1. wurtzite GaN [P63mc], interstitial Pt, charge +3, spin 1/2, about C1 symmetry, nucleus: Pt with 6 N at 2.05 to 2.40 Å and 4 Ga at 2.40 to 2.71 Å, part of the defect and with the most spin: DFT-HSE06 (remark: this charge is never the stable one) Voronoi spin population of the atom 0.470 electrons, s-projected spin magnetization within the atom's PAW sphere 0.009 electrons, integrated d spin density inside the atomic PAW sphere 0.460 electrons
2. monoclinic HfO$_{2}$, complex of a Zr atom occupying a Hf lattice site and the O self-interstitial (Zr$_{\mathrm{Hf}}$–O$_{\mathrm{i}}$), charge -1, spin 1/2, about C1 symmetry, nucleus: Hf with 8 O at 2.05 to 2.32 Å, 2.18 Å from the atom with the most spin: r2SCAN on HSE06 geometries (remark: this charge is never the stable one) Voronoi spin population of the atom -0.012 electrons
3. zinc blende AsGa [F$\bar{4}$3m, #216], complex of a Ga-on-As antisite and a S atom occupying an As lattice site (GaAs–SAs), charge 0, spin 1/2, about C1 symmetry, nucleus: Ga with 3 As at 2.44 to 2.48 Å and 1 Ga at 2.52 Å, 2.52 Å from the atom with the most spin: PBEsol on HSE06 geometries (remark: sensitive to the k-mesh) Voronoi spin population of the atom 0.154 electrons
4. c-Si, complex of a substitutional Se impurity and an interstitial H atom (Se$_{\mathrm{Si}}$–H$_{\mathrm{i}}$), charge 0, spin 1/2, about C3v symmetry, nucleus: Si with 3 Si at 2.34 to 2.35 Å and 1 Se at 2.45 Å, with the most spin, mean of 3 alike: DD-PBE0 on HSE06 geometries (remark: the cell is far too small for this state) Voronoi spin population of the atom 0.077 electrons
5. HfZrO4 [Pc], Ti on Hf's site next to Y on Zr's site, polar orthorhombic phase, Hf and Zr in alternate (001) planes, charge 0, spin 1/2, about C1 symmetry, nucleus: Hf with 7 O at 2.09 to 2.25 Å, 2.11 Å from the atom with the most spin: DD-PBE0 on HSE06 geometries (remark: a lower, rearranged state exists) Voronoi spin population of the atom -0.005 electrons
6. wurtzite AlN, complex of a Hf atom occupying an Al lattice site and a Zr atom occupying an Al lattice site (HfAl–ZrAl), charge -1, spin 1/2, about Cs symmetry, nucleus: Zr with 5 N at 2.11 to 2.67 Å, part of the defect and with the most spin: r2SCAN on HSE06 geometries Voronoi spin population of the atom 0.299 electrons
7. diamond-cubic Ge [Fd-3m], Pt on Ge's site, at the measured lattice, charge +1, spin 1/2, about C3v symmetry, nucleus: Ge with 4 Ge at 2.45 Å, 6.14 Å from the atom with the most spin, mean of 3 alike: r2SCAN on HSE06 geometries (remark: sensitive to the k-mesh) Voronoi spin population of the atom 0.025 electrons
8. 4H-CSi [P6$_{3}$mc, #186], complex of an O atom occupying a C lattice site and a S atom occupying a C lattice site (OC–SC), 4H polytype, charge +1, spin 1/2, on the hexagonal site of C and the hexagonal site of C, about C1 symmetry, nucleus: Si with 1 O at 1.81 Å and 3 C at 1.84 to 1.87 Å, with the most spin: r2SCAN on HSE06 geometries (remark: probably depends on the cell's size; sensitive to the k-mesh) Voronoi spin population of the atom 0.107 electrons
9. hafnon (HfO$_{4}$Si), Zn atom occupying a Hf lattice site (ZnHf), charge -1, spin 1/2, about Cs symmetry, nucleus: Si with 4 O at 1.57 to 1.67 Å, 1.67 Å from the atom with the most spin: DD-PBE0 on HSE06 geometries (remark: this charge is never the stable one) Voronoi spin population of the atom -0.014 electrons
10. bixbyite In$_{2}$O$_{3}$ [Ia$\bar{3}$, #206], complex of a Mo atom occupying an In lattice site and an interstitial F atom (Mo$_{\mathrm{In}}$–F$_{\mathrm{i}}$), charge 0, spin 1, on the In site with 6 O at a mean 2.19 Å, about C1 symmetry, nucleus: F with 1 Mo at 2.07 Å, 2 In at 2.23 to 2.31 Å and 2 O at 2.33 to 2.37 Å, part of the defect, 2.07 Å from the atom with the most spin: r2SCAN on HSE06 geometries Voronoi spin population of the atom 0.029 electrons
11. monoclinic O$_{2}$Zr, complex of a C atom occupying an O lattice site and a Si atom occupying a Zr lattice site (CO–SiZr), charge +3, spin 1/2, on the O site with 3 Zr at a mean 2.09 Å, about C1 symmetry, nucleus: Si with 4 O at 1.71 to 1.84 Å and 1 C at 1.85 Å, part of the defect, 1.85 Å from the atom with the most spin: DFT-HSE06 Voronoi spin population of the atom 0.024 electrons, s-projected spin magnetization within the atom's PAW sphere 0.006 electrons, p-orbital spin population in the atom's PAW sphere 0.008 electrons, integrated d spin density inside the atomic PAW sphere 0.006 electrons
12. hexagonal La2O3 [P-3m1], Al on La's site next to Al on La's site, charge +1, spin 1/2, about C1 symmetry, nucleus: La with 7 O at 2.31 to 2.75 Å, 2.75 Å from the atom with the most spin: r2SCAN on HSE06 geometries Voronoi spin population of the atom 0.008 electrons